Relaxed structures from a DFT study of interstitial F near the interface of amorphous HfO2 on amorphous InGaZn4O7

They can include metastable forms and reference structures, such as a clean host or a free molecule. Learned potentials proposed many of the starting structures, and made any amorphous part.

A periodic cell (FGa11Hf40In11O157Zn44, charge +1), relaxed in r2SCAN:
264
Lattice="11 0 0 0 11 0 0 0 26.5684" pbc="T T T"
O 4.401 8.611 0.118
O 2.962 6.458 0.648
O 10.949 7.114 0.566
In 1.463 2.527 0.858
O 6.775 8.964 0.905
O 9.705 9.492 0.89
Zn 7.335 7.103 1.114
Zn 0.122 10.8 1.052
O 6.166 5.549 1.315
O 1.88 9.984 1.31
Zn 5.888 1.795 1.447
Zn 2.859 8.365 1.417
O 1.286 4.486 1.484
O 5.175 10.973 1.527
In 7.975 10.51 1.596
O 10.842 1.571 2.03
Zn 4.411 5.992 1.97
Zn 3.315 0.053 2.117
Zn 10.15 7.917 2.189
O 7.779 1.44 2.324
O 2.609 1.845 2.478
Zn 5.53 9.124 2.487
O 5.374 3.251 2.586
O 8.889 4.121 2.666
Zn 6.915 4.359 2.687
Ga 9.283 2.357 2.779
O 8.407 7.247 2.785
O 4.216 7.797 2.849
Zn 1.449 5.17 3.236
O 3.431 5.416 3.614
O 7.029 9.939 3.573
Zn 0.968 1.83 3.721
In 3.709 3.206 3.743
O 0.092 6.499 3.658
O 10.253 9.167 3.901
O 3.949 10.565 3.981
In 9.03 5.698 4.117
Zn 5.753 0.216 4.352
O 1.697 3.515 4.448
O 9.94 1.868 4.518
Zn 8.192 8.681 4.455
O 7.08 4.857 4.618
Ga 3.612 7.052 4.574
O 2.174 8.342 4.561
Zn 10.12 10.931 4.708
Ga 0.388 7.947 4.769
O 4.998 2.032 5.018
O 1.242 0.282 5.09
Ga 2.717 10.022 5.165
Zn 6.34 3.331 5.43
O 8.258 7.185 5.665
O 5.035 7.36 5.691
Zn 1.017 4.674 5.927
O 10.023 4.94 5.859
Zn 9.531 3.051 6.104
Zn 6.51 6.117 6.073
O 8.872 10.369 6.085
O 2.337 6.078 6.286
O 5.976 10.816 6.354
Ga 1.148 1.335 6.641
O 0.071 7.936 6.573
Zn 4.636 1.267 6.748
O 7.734 2.382 6.712
Zn 5.343 8.963 6.718
O 5.307 4.474 6.848
Ga 7.654 0.464 6.915
O 0.431 2.979 6.938
O 3.284 9.48 6.877
In 9.452 6.557 7.311
O 2.818 1.11 7.391
Zn 10.169 9.56 7.357
Zn 3.677 5.276 7.464
Zn 1.962 7.637 7.555
O 0.069 0.291 7.718
O 7.61 5.477 7.917
In 6.544 3.596 8.348
O 6.325 8.313 8.324
O 5.187 1.97 8.487
Ga 2.655 10.453 8.459
O 7.662 0.2 8.728
Zn 0.644 3.873 8.722
O 10.735 5.585 8.693
O 9.403 8.383 8.747
O 3.502 6.872 8.847
O 1.467 9.074 8.845
O 2.604 4.131 8.9
Zn 3.314 2.343 9.219
Ga 0.224 0.935 9.447
Zn 4.611 8.356 9.431
In 6.688 6.446 9.514
Zn 5.754 0.514 9.607
O 4.182 10.243 9.599
O 2.026 0.777 9.833
O 10.652 2.605 9.835
In 7.7 9.294 9.801
O 5.364 4.862 10.05
O 7.344 2.994 10.266
In 10.945 8.958 10.302
Zn 8.29 1.263 10.405
Ga 10.329 5.977 10.416
O 10.073 10.887 10.383
In 3.302 5.489 10.453
O 8.46 6.191 10.709
O 6.058 7.973 10.834
O 4.06 2.101 11.066
O 0.568 7.137 11.082
O 6.896 10.95 11.105
Zn 8.468 4.243 11.177
Zn 5.601 3.341 11.394
In 3.322 0.003 11.528
O 8.939 8.828 11.507
O 10.375 4.586 11.675
Zn 10.733 2.653 11.799
O 1.573 9.829 11.95
O 2.23 4.602 12.072
O 3.709 6.892 12.088
Zn 2.086 7.993 12.174
O 9.078 1.54 12.312
Zn 9.393 10.568 12.254
Zn 2.727 2.684 12.426
Zn 8.254 7.283 12.475
Ga 5.164 7.964 12.521
O 4.692 9.74 12.599
O 7.654 4.459 12.913
O 0.975 1.872 13.017
Zn 0.536 5.478 13.041
Zn 6.369 10.776 12.961
O 4.993 3.986 13.173
O 3.688 0.936 13.485
O 6.498 7.083 13.452
Zn 3.374 5.148 13.613
Zn 1.046 10.907 13.726
O 6.538 1.65 13.796
O 9.572 6.726 13.845
O 1.419 7.137 13.771
Ga 8.319 2.097 13.915
O 8.637 3.935 13.853
O 10.202 9.999 13.907
Zn 6.213 5.173 14.032
Zn 10.802 8.172 14.32
O 7.164 9.592 14.306
O 2.9 3.205 14.455
Zn 4.037 10.254 14.616
Hf 4.768 2.262 14.682
O 0.003 4.419 14.734
O 4.489 8.246 14.808
O 2.125 9.721 14.931
Hf 1.076 2.727 15.027
O 9.362 1.544 15.323
Hf 9.331 5.429 15.329
O 3.132 5.769 15.446
Hf 8.757 10.244 15.415
Hf 2.553 7.716 15.466
Hf 6.497 7.847 15.538
O 7.255 5.796 15.587
O 0.995 0.883 15.652
O 4.737 0.713 16.04
O 5.123 3.782 16.057
O 8.483 8.267 16.114
O 0.61 7.795 16.167
F 8.292 3.758 16.322
O 7.506 0.445 16.476
O 10.288 9.924 16.638
O 1.796 3.344 16.846
Hf 1.326 10.326 16.932
O 5.418 6.609 17.038
O 5.885 9.132 17.015
Hf 3.36 4.639 17.122
O 9.757 5.986 17.209
O 2.867 8.809 17.236
Hf 8.735 1.923 17.379
Hf 6.549 4.787 17.469
Hf 5.836 0.109 17.639
Hf 10.157 7.994 17.552
O 2.003 0.732 18.13
O 10.202 3.449 18.127
Hf 4.472 7.973 18.201
O 10.237 0.956 18.304
O 7.284 2.99 18.346
O 2.966 6.247 18.289
Hf 0.926 2.323 18.546
O 4.871 4.325 18.521
O 0.34 9.404 18.705
O 7.65 5.866 18.809
O 7.629 0.489 18.881
O 8.721 8.704 18.906
O 4.75 9.921 18.967
O 5.127 1.528 19.212
O 2.326 3.818 19.228
Hf 9.543 5.092 19.228
O 0.275 6.858 19.294
Hf 9.396 10.585 19.634
O 5.617 7.453 19.835
Hf 4.186 3.244 20.114
Hf 1.839 5.688 20.087
Hf 7.657 7.688 20.29
Hf 7.223 2.045 20.36
Hf 1.104 8.8 20.431
O 0.66 2.003 20.542
O 8.643 3.673 20.455
O 2.767 7.575 20.614
O 2.418 10.332 20.613
Hf 4.377 10.996 20.569
O 10.963 4.677 20.728
O 9.008 1.157 20.848
O 9.003 6.428 20.943
O 5.892 3.455 21.12
O 10.901 10.369 21.097
O 3.365 1.687 21.218
O 3.556 4.996 21.205
O 8.37 9.539 21.279
O 6.215 0.509 21.387
Hf 10.054 2.752 21.591
Hf 4.696 7.4 21.688
Hf 1.605 0.738 21.899
O 4.726 9.47 21.898
O 10.971 7.996 22.078
O 6.725 8 22.155
O 1.402 5.943 22.317
Hf 10.21 5.916 22.5
O 5.748 5.904 22.636
O 7.81 2.527 22.672
Hf 6.617 10.048 22.718
O 1.714 3.212 22.939
Hf 9.919 9.878 22.899
O 10.838 1.164 22.966
Hf 6.537 4.089 22.999
Hf 2.922 4.653 23.144
O 1.62 9.728 23.058
O 10.299 3.96 23.216
O 8.273 5.496 23.445
O 3.576 7.324 23.376
Hf 1.544 7.706 23.494
O 4.615 3.495 23.639
O 8.3 10.897 23.565
O 2.361 0.983 23.837
O 8.853 8.272 23.788
Hf 7.115 7.089 24.102
O 5.733 0.6 24.216
Hf 0.533 2.464 24.519
O 10.949 6.721 24.489
O 6.078 8.901 24.499
Hf 7.748 1.514 24.662
O 2.442 5.688 24.839
O 10.772 9.695 24.793
Hf 4.066 1.892 24.866
Zn 9.14 4.15 24.92
O 7.189 3.589 24.984
O 9.539 2.104 25.113
Hf 1.853 10.421 25.089
O 5.607 6.107 25.245
O 2.131 8.389 25.32
Hf 3.918 7.147 25.474
O 2.403 2.935 25.592
Hf 9.846 8.101 25.671
O 3.689 0.04 25.786
O 10.984 4.11 25.753
O 8.185 7.002 25.916
O 0.807 0.909 26.067
Hf 5.574 10.182 26.061
O 7.292 0.385 26.317
Zn 5.913 4.401 26.278
O 5.124 2.6 26.384
Hf 1.094 5.649 26.412

A periodic cell (FGa11Hf40In11O157Zn44, charge +1), relaxed in r2SCAN:
264
Lattice="11 0 0 0 11 0 0 0 26.5684" pbc="T T T"
O 4.387 8.62 0.139
O 10.941 7.118 0.563
O 2.942 6.48 0.676
In 1.444 2.519 0.852
O 6.753 8.956 0.937
O 9.703 9.491 0.89
Zn 7.341 7.104 1.133
Zn 0.134 10.786 1.056
O 6.176 5.545 1.327
Zn 5.918 1.791 1.433
O 1.874 9.977 1.393
O 1.271 4.479 1.48
Zn 2.862 8.367 1.471
O 5.181 10.982 1.517
In 7.982 10.495 1.614
O 10.841 1.568 2.026
Zn 4.419 6.01 1.981
Zn 3.323 0.066 2.121
Zn 10.154 7.918 2.191
O 7.783 1.437 2.322
O 2.621 1.857 2.466
O 5.378 3.252 2.547
Zn 5.527 9.135 2.538
O 8.88 4.119 2.693
Zn 6.911 4.363 2.724
Ga 9.286 2.355 2.793
O 8.412 7.252 2.792
O 4.233 7.791 2.883
Zn 1.464 5.169 3.226
O 3.451 5.407 3.614
O 0.107 6.498 3.65
O 7.045 9.948 3.587
Zn 0.982 1.841 3.711
In 3.73 3.209 3.743
O 10.273 9.164 3.899
O 3.995 10.569 3.971
In 9.034 5.713 4.134
Zn 5.787 0.247 4.365
O 1.717 3.519 4.443
O 9.968 1.868 4.52
Zn 8.224 8.729 4.524
O 7.071 4.878 4.633
Ga 3.617 7.024 4.627
O 2.197 8.344 4.555
Zn 10.177 10.93 4.713
Ga 0.412 7.944 4.762
O 5.043 2.069 5.011
O 1.284 0.291 5.071
Ga 2.753 10.022 5.147
Zn 6.394 3.351 5.526
O 8.268 7.187 5.68
O 5.062 7.367 5.713
Zn 1.05 4.691 5.921
O 10.05 4.957 5.862
Zn 9.575 3.064 6.119
Zn 6.529 6.128 6.134
O 8.899 10.341 6.059
O 2.397 6.09 6.263
O 6.017 10.843 6.36
Ga 1.194 1.359 6.619
O 0.097 7.917 6.564
Zn 4.687 1.306 6.749
O 7.788 2.401 6.702
Zn 5.375 8.978 6.735
Ga 7.715 0.493 6.883
O 0.479 3.003 6.929
O 5.351 4.487 6.902
O 3.322 9.489 6.856
In 9.469 6.561 7.334
O 2.864 1.124 7.362
Zn 10.232 9.559 7.355
Zn 3.712 5.295 7.501
Zn 1.989 7.635 7.564
O 0.084 0.319 7.668
O 7.623 5.524 7.977
O 6.357 8.331 8.339
Ga 2.683 10.456 8.428
O 5.231 1.994 8.502
In 6.543 3.664 8.497
O 7.747 0.254 8.687
Zn 0.675 3.89 8.73
O 10.71 5.569 8.725
O 9.434 8.379 8.731
O 1.46 9.099 8.794
O 2.636 4.14 8.898
O 3.5 6.874 8.868
Zn 3.337 2.351 9.208
Ga 0.246 0.94 9.409
Zn 4.64 8.342 9.441
Zn 5.796 0.469 9.517
In 6.74 6.452 9.63
O 4.204 10.24 9.565
In 7.754 9.32 9.749
O 2.054 0.777 9.785
O 10.701 2.607 9.817
O 5.408 4.858 10.066
In 10.977 8.953 10.305
Zn 8.306 1.323 10.386
O 7.408 3.084 10.417
O 10.122 10.888 10.357
In 3.384 5.454 10.483
Ga 10.306 5.915 10.461
O 8.452 6.12 10.875
O 6.045 8.004 10.859
O 6.934 10.914 10.993
O 4.048 2.099 11.06
O 0.558 7.116 11.061
In 3.321 0.005 11.483
O 8.976 8.875 11.476
Zn 5.712 3.064 11.571
Zn 8.439 4.265 11.642
O 10.44 4.557 11.724
Zn 10.748 2.621 11.784
O 1.601 9.797 11.89
O 2.318 4.587 12.111
O 3.734 6.888 12.106
Zn 2.092 7.953 12.129
Zn 9.433 10.637 12.228
O 9.069 1.588 12.276
Zn 2.77 2.673 12.441
Zn 8.338 7.402 12.519
Ga 5.174 7.966 12.575
O 4.694 9.771 12.575
Zn 6.405 10.763 12.833
O 1.022 1.852 12.982
Zn 0.574 5.47 13.062
O 6.359 1.717 13.189
O 5.149 4.09 13.213
O 6.59 7.098 13.418
O 3.653 0.964 13.47
O 8.198 4.107 13.576
Zn 3.498 5.156 13.658
O 1.415 7.144 13.748
Zn 1.065 10.911 13.674
Ga 8.096 2.253 13.798
O 9.588 6.699 13.843
Zn 6.537 5.153 13.922
O 10.251 9.995 13.851
Zn 10.777 8.158 14.284
O 7.155 9.688 14.275
O 3 3.204 14.408
Zn 4.106 10.297 14.554
Hf 4.902 2.312 14.688
O 10.961 4.313 14.661
O 4.534 8.243 14.692
O 2.2 9.788 14.866
Hf 1.165 2.735 14.995
O 9.199 1.498 15.105
Hf 8.773 10.348 15.347
F 6.836 2.432 15.448
Hf 9.334 5.341 15.361
Hf 2.583 7.754 15.389
O 3.053 5.795 15.474
Hf 6.526 7.866 15.53
O 0.93 0.917 15.627
O 7.269 5.908 15.592
O 4.822 0.659 15.932
O 4.963 3.874 16.101
O 0.657 7.975 16.124
O 8.491 8.349 16.083
O 8.387 3.972 16.458
O 10.283 10.023 16.6
O 7.648 0.323 16.709
O 1.836 3.336 16.827
Hf 1.328 10.304 16.852
O 5.395 6.598 17.003
O 5.878 9.115 17.009
Hf 8.719 2.109 17.132
Hf 3.363 4.674 17.168
O 9.891 6.08 17.16
O 2.909 8.787 17.161
Hf 6.588 4.739 17.355
Hf 10.12 8.077 17.459
Hf 5.849 0.068 17.661
O 1.944 0.708 18.09
O 10.283 3.511 18.126
Hf 4.469 7.943 18.18
O 10.081 1.049 18.289
O 7.196 2.763 18.274
O 2.997 6.281 18.399
Hf 0.911 2.32 18.533
O 4.896 4.309 18.553
O 0.353 9.412 18.627
O 7.662 5.832 18.744
O 8.767 8.655 18.928
O 4.689 9.9 18.953
O 7.384 0.174 19.124
O 5.057 1.505 19.222
O 2.303 3.82 19.243
Hf 9.544 5.109 19.176
O 0.308 6.885 19.378
Hf 9.318 10.611 19.565
O 5.612 7.434 19.838
Hf 4.174 3.245 20.1
Hf 1.835 5.697 20.122
Hf 7.165 1.975 20.265
O 8.604 3.628 20.349
Hf 7.643 7.676 20.284
Hf 1.039 8.774 20.374
O 0.598 1.995 20.528
O 2.374 10.318 20.59
Hf 4.331 10.975 20.56
O 2.709 7.585 20.726
O 8.938 1.131 20.841
O 10.906 4.683 20.751
O 8.946 6.388 20.959
O 10.836 10.338 21.048
O 5.891 3.393 21.127
O 3.309 1.674 21.2
O 3.583 5.022 21.225
O 8.322 9.513 21.307
O 6.13 0.545 21.467
Hf 9.968 2.748 21.565
Hf 4.678 7.362 21.675
Hf 1.562 0.725 21.851
O 4.709 9.432 21.886
O 10.939 7.977 22.074
O 6.701 7.963 22.164
O 1.387 5.915 22.339
Hf 10.212 5.906 22.477
O 7.897 2.549 22.713
O 5.772 5.87 22.657
Hf 6.601 10.022 22.688
Hf 9.893 9.852 22.862
O 10.815 1.157 22.96
O 1.731 3.241 22.967
Hf 6.522 4.046 22.968
O 1.572 9.737 23.031
O 10.307 3.935 23.207
Hf 2.947 4.679 23.163
O 3.578 7.252 23.384
Hf 1.55 7.711 23.446
O 8.284 5.457 23.497
O 4.617 3.478 23.64
O 8.28 10.873 23.572
O 2.355 0.985 23.803
O 8.841 8.24 23.783
Hf 7.1 7.078 24.109
O 5.727 0.618 24.256
Hf 0.537 2.469 24.491
O 10.975 6.732 24.488
O 6.068 8.899 24.502
Hf 7.74 1.47 24.669
Hf 4.047 1.874 24.85
O 10.751 9.693 24.779
Zn 9.121 4.116 24.874
O 2.463 5.655 24.887
O 7.158 3.551 24.993
Hf 1.821 10.426 25.039
O 9.523 2.131 25.136
O 5.595 6.113 25.272
O 2.149 8.406 25.272
Hf 3.896 7.15 25.494
O 2.404 2.905 25.6
O 10.983 4.106 25.735
Hf 9.847 8.096 25.654
O 3.663 0.032 25.775
O 8.166 7.021 25.931
O 0.79 0.897 26.053
Hf 5.556 10.177 26.064
O 7.297 0.361 26.331
Zn 5.909 4.414 26.282
O 5.138 2.612 26.383
Hf 1.08 5.647 26.414

A periodic cell (FGa11Hf40In11O157Zn44, net moment 1 μB), relaxed in r2SCAN:
264
Lattice="11 0 0 0 11 0 0 0 26.5684" pbc="T T T"
O 4.382 8.624 0.151
O 10.947 7.121 0.561
O 2.946 6.483 0.67
In 1.461 2.518 0.845
O 6.776 8.972 0.909
O 9.714 9.499 0.877
Zn 7.342 7.11 1.119
Zn 0.154 10.785 1.054
O 6.177 5.551 1.325
Zn 5.905 1.8 1.425
O 1.283 4.479 1.48
Zn 2.855 8.369 1.459
O 1.857 9.966 1.499
O 5.171 10.985 1.527
In 7.989 10.515 1.588
O 10.85 1.576 2.024
Zn 4.423 6.01 1.966
Zn 3.325 0.066 2.146
Zn 10.161 7.928 2.182
O 7.793 1.442 2.328
O 2.624 1.865 2.473
Zn 5.543 9.143 2.498
O 5.386 3.25 2.567
O 8.888 4.125 2.696
Zn 6.913 4.368 2.715
Ga 9.294 2.362 2.785
O 8.421 7.261 2.793
O 4.253 7.8 2.876
Zn 1.471 5.171 3.227
O 3.45 5.423 3.619
O 7.049 9.954 3.578
Zn 0.987 1.845 3.706
In 3.738 3.215 3.742
O 0.11 6.492 3.66
O 10.276 9.165 3.901
O 3.995 10.582 3.998
In 9.032 5.715 4.133
Zn 5.793 0.246 4.362
O 9.971 1.875 4.519
O 1.723 3.521 4.454
Zn 8.215 8.7 4.469
O 7.074 4.89 4.64
Ga 3.646 7.055 4.588
O 2.201 8.339 4.569
Zn 10.164 10.935 4.696
Ga 0.412 7.943 4.763
O 5.046 2.068 5.023
O 1.278 0.293 5.072
Ga 2.744 10.026 5.151
Zn 6.384 3.364 5.512
O 8.27 7.201 5.684
O 5.051 7.371 5.73
Zn 1.037 4.689 5.924
O 10.039 4.957 5.871
Zn 9.563 3.064 6.111
Zn 6.529 6.137 6.133
O 8.899 10.373 6.063
O 2.364 6.078 6.301
O 6.013 10.842 6.372
Ga 1.19 1.361 6.613
O 0.09 7.927 6.566
O 7.777 2.414 6.713
Zn 5.37 8.983 6.744
Zn 4.684 1.31 6.751
Ga 7.706 0.506 6.886
O 0.466 2.997 6.937
O 5.343 4.487 6.91
O 3.31 9.493 6.863
In 9.458 6.565 7.333
Zn 10.204 9.561 7.335
O 2.86 1.133 7.367
Zn 3.705 5.298 7.494
Zn 1.979 7.634 7.56
O 0.109 0.296 7.673
O 7.609 5.542 8.003
O 6.344 8.338 8.363
Ga 2.666 10.458 8.42
O 5.226 2.001 8.509
In 6.538 3.676 8.496
O 7.742 0.261 8.692
Zn 0.666 3.893 8.73
O 10.695 5.57 8.732
O 9.423 8.387 8.727
O 1.476 9.082 8.82
O 2.626 4.141 8.925
O 3.508 6.881 8.869
Zn 3.338 2.353 9.203
Ga 0.232 0.94 9.403
Zn 5.788 0.475 9.518
Zn 4.626 8.354 9.464
O 4.191 10.251 9.563
In 6.719 6.468 9.66
O 2.038 0.784 9.783
O 10.679 2.605 9.809
In 7.743 9.327 9.755
O 5.398 4.862 10.09
In 10.96 8.946 10.291
Zn 8.294 1.324 10.387
O 7.391 3.082 10.424
O 10.116 10.885 10.358
In 3.378 5.486 10.483
Ga 10.292 5.911 10.466
O 8.439 6.121 10.889
O 6.02 8.036 10.894
O 6.921 10.922 10.997
O 4.034 2.073 11.077
O 0.537 7.118 11.071
In 3.287 0.001 11.456
O 8.964 8.872 11.471
Zn 5.696 3.063 11.579
Zn 8.425 4.263 11.643
O 10.431 4.546 11.722
Zn 10.723 2.609 11.777
O 1.591 9.798 11.894
O 2.302 4.64 12.115
O 3.733 6.921 12.104
Zn 2.071 7.951 12.14
Zn 9.434 10.627 12.231
O 9.06 1.575 12.277
Zn 2.692 2.734 12.327
Zn 8.343 7.408 12.537
Ga 5.155 8.002 12.631
O 4.666 9.847 12.621
Zn 6.426 10.76 12.842
O 1.031 1.823 12.934
Zn 0.532 5.484 13.08
O 6.361 1.713 13.213
O 5.146 4.091 13.221
O 6.598 7.098 13.421
O 3.652 0.933 13.521
O 8.192 4.093 13.572
Zn 3.506 5.151 13.64
Zn 1.062 10.859 13.679
Ga 8.114 2.244 13.814
O 9.607 6.676 13.839
O 1.414 7.142 13.758
O 10.248 9.967 13.843
Zn 6.544 5.157 13.914
O 3.013 3.05 14.334
Zn 10.778 8.143 14.328
O 7.169 9.674 14.268
Hf 4.941 2.312 14.721
O 10.956 4.281 14.652
O 4.546 8.202 14.67
Zn 4.13 10.24 14.684
O 2.211 9.736 14.872
Hf 1.151 2.686 14.975
O 9.229 1.494 15.107
Hf 9.344 5.327 15.379
O 3.035 5.73 15.443
Hf 2.58 7.705 15.412
Hf 8.783 10.327 15.359
F 6.864 2.425 15.475
Hf 6.54 7.842 15.545
O 0.943 0.864 15.575
O 7.278 5.884 15.594
O 4.845 0.653 15.949
O 4.949 3.854 16.089
O 8.499 8.324 16.081
O 0.678 7.905 16.151
O 8.406 3.953 16.457
O 10.315 9.973 16.574
O 7.664 0.306 16.699
O 1.847 3.299 16.775
Hf 1.346 10.284 16.857
O 5.395 6.595 16.992
O 5.882 9.11 17.001
Hf 8.728 2.092 17.149
Hf 3.354 4.65 17.18
O 9.889 6.072 17.168
O 2.937 8.79 17.156
Hf 6.602 4.715 17.366
Hf 10.14 8.063 17.487
Hf 5.884 0.066 17.691
O 1.953 0.713 18.058
O 10.304 3.513 18.117
Hf 4.484 7.935 18.191
O 10.1 1.038 18.274
O 7.206 2.762 18.284
O 2.993 6.284 18.358
Hf 0.908 2.314 18.53
O 4.897 4.301 18.54
O 0.374 9.415 18.629
O 7.658 5.797 18.72
O 8.766 8.668 18.92
O 4.719 9.891 18.962
O 7.403 0.197 19.137
O 5.063 1.499 19.216
O 2.312 3.831 19.191
Hf 9.538 5.095 19.174
O 0.314 6.902 19.36
Hf 9.328 10.624 19.57
O 5.633 7.436 19.842
Hf 4.183 3.244 20.102
Hf 1.831 5.699 20.113
Hf 7.179 1.972 20.312
Hf 7.655 7.719 20.316
O 8.62 3.627 20.35
Hf 1.052 8.78 20.385
O 0.61 2.003 20.519
O 2.38 10.328 20.567
Hf 4.337 10.98 20.559
O 10.918 4.691 20.738
O 2.73 7.583 20.682
O 8.962 1.129 20.852
O 8.957 6.404 20.926
O 10.85 10.345 21.049
O 5.891 3.415 21.117
O 3.309 1.68 21.187
O 3.559 5.002 21.208
O 8.336 9.517 21.303
O 6.116 0.551 21.48
Hf 9.981 2.752 21.57
Hf 4.68 7.379 21.682
Hf 1.567 0.726 21.847
O 4.695 9.445 21.892
O 10.932 7.986 22.076
O 6.694 7.991 22.18
O 1.389 5.933 22.327
Hf 10.201 5.907 22.469
O 7.866 2.551 22.678
O 5.736 5.882 22.655
Hf 6.565 10.052 22.735
O 10.821 1.159 22.948
Hf 9.871 9.872 22.856
O 1.722 3.251 22.956
Hf 6.534 4.069 22.978
O 1.609 9.729 23.007
O 10.29 3.948 23.204
Hf 2.943 4.674 23.158
O 8.269 5.496 23.441
O 3.564 7.286 23.378
Hf 1.532 7.713 23.46
O 4.615 3.478 23.634
O 8.267 10.894 23.566
O 2.354 0.993 23.789
O 8.822 8.273 23.797
Hf 7.097 7.08 24.109
O 5.715 0.59 24.252
Hf 0.526 2.475 24.489
O 10.955 6.728 24.487
O 6.034 8.891 24.518
Hf 7.752 1.514 24.665
O 10.764 9.687 24.751
Hf 4.052 1.885 24.861
Zn 9.13 4.153 24.901
O 2.455 5.678 24.873
O 7.174 3.585 24.979
Hf 1.826 10.434 25.008
O 9.537 2.102 25.119
O 5.588 6.119 25.27
O 2.137 8.417 25.285
Hf 3.902 7.17 25.484
O 2.387 2.919 25.584
Hf 9.843 8.102 25.649
O 10.976 4.114 25.742
O 3.648 0.03 25.779
O 8.184 6.996 25.92
O 0.808 0.887 26.057
Hf 5.55 10.19 26.074
O 7.28 0.401 26.329
Zn 5.903 4.404 26.278
O 5.102 2.607 26.381
Hf 1.084 5.649 26.412
